Computed values

| compound | case | functional | remark | result |
|---|---|---|---|---|
| bilayer of H-WSTe (Te-W-S from the bottom) on WSe2 in AbA BcB stacking | atomic planes listed from the bottom, A/B/C for anions, layers strained to share one in-plane unit cell | rev-vdW-DF2 | not checked against measurements | vacuum-aligned VBM (upper-side vacuum) -6.010 eV; conduction band minimum relative to the top vacuum level -5.150 eV |
| an SnS-type monolayer of GeS | at -1% biaxial strain, relaxed from a polar start | PBEsol with spin-orbit coupling | not checked against measurements | valence band maximum relative to the vacuum above (at 0.80 of the way from Γ to X) -4.441 eV; CBM energy at 0.80 of the distance from Γ to Y, referenced to the top-surface vacuum level -3.397 eV |
| bilayer of GaSe-type In2SSe (Se-In-In-S from the bottom) on InSe in AbbA BccB stacking | atomic planes listed from the bottom, A/B/C for anions, layers strained to share one in-plane unit cell | r2SCAN+rVV10 | not checked against measurements | VBM relative to the vacuum level above (at 0.19 of the way from Γ to K) -6.181 eV; projected weight of the highest-energy valence band state on layer 1 from the bottom 49 %; projected weight of the highest-energy valence band state on layer 2 from the bottom 51 %; energy of the conduction band bottom at the zone centre with the top-side vacuum level set to zero -4.609 eV; proportion of the conduction-band-edge state localised in layer 1 from the bottom 33 %; proportion of the conduction-band-edge state localised in layer 2 from the bottom 67 % |
| AbA CaC-stacked van der Waals heterostructure of monolayer WSSe (S-W-Se, S side down) on monolayer MoSe2 | atomic planes listed from the bottom, A/B/C for anions, layers strained to share one in-plane unit cell | optB86b-vdW | not checked against measurements | vacuum-aligned VBM (upper-side vacuum) -4.685 eV; conduction band minimum relative to the top vacuum level -3.607 eV |
| a stack of MoS2, MoS2 and WS2 (bottom to top) in AbA BaB AbA stacking | sites lettered from the bottom, anions in capitals, strained to a common lattice | rev-vdW-DF2 | not checked against measurements | vacuum-aligned VBM (upper-side vacuum) -5.551 eV; conduction band minimum relative to the top vacuum level -4.474 eV |
| an antiparallel bilayer of PtS2 on HfS2 in AbC BaC stacking | sites lettered from the bottom, anions in capitals, strained to a common lattice | r2SCAN+rVV10 | not checked against measurements | VBM relative to the vacuum level above (at 0.25 of the way from Γ to K) -6.544 eV; projected weight of the highest-energy valence band state on layer 1 from the bottom 17 %; projected weight of the highest-energy valence band state on layer 2 from the bottom 83 %; CBM energy at the M point referenced to the top-surface vacuum level -5.356 eV; proportion of the conduction-band-edge state localised in layer 1 from the bottom 99 %; proportion of the conduction-band-edge state localised in layer 2 from the bottom 1 % |
| 5-layer stack of MoS2 in AbA CaC BcB CaC AbA stacking | atomic planes listed from the bottom, A/B/C for anions and a/b/c for cations | HSE06 on r2SCAN+rVV10 geometries | not checked against measurements | VBM at Γ relative to the vacuum level above -5.813 eV; projected weight of the highest-energy valence band state on layer 1 from the bottom 8 %; projected weight of the highest-energy valence band state on layer 2 from the bottom 26 %; projected weight of the highest-energy valence band state on layer 3 from the bottom 32 %; projected weight of the highest-energy valence band state on layer 4 from the bottom 26 %; projected weight of the highest-energy valence band state on layer 5 from the bottom 8 % |
| stack of α-In2Se3 (fourfold side down), α-In2Se3 (fourfold side down) and α-In2Se3 (fourfold side up) (bottom to top) in AbBcA CbBaC AcBbA stacking | atomic planes listed from the bottom, A/B/C for anions and a/b/c for cations | rev-vdW-DF2 | not checked against measurements; rough, as the gap is nearly or fully closed | vacuum-aligned VBM (upper-side vacuum) -5.226 eV; conduction band minimum relative to the top vacuum level -5.308 eV |